{"compound": "gas-phase reaction TaCl → Ta + Cl", "method": "PBE0-D3(BJ)", "remark": "spin-orbit coupling is treated only roughly; a ground state's spin is unsure", "Ta-Cl bond distance to the departing ligand in the reactant complex [Å]": 2.248, "total Mayer-Wiberg bond order to the leaving ligand": 1.18, "relaxed force constant of the breaking bond [N/m]": 271, "q_Bader(LG), reactant (LG = leaving group) [e]": -0.60, "De to unrelaxed fragments [kJ mol⁻¹]": 428}